DFT-PBEsol run on C54 RuAl2, under uniaxial strain of +2% in the [100] direction, other dimensions fixed finished: energy relative to the unstrained cell = 5.462 meV/atom, uniaxial stress, positive in tension = 6.553 GPa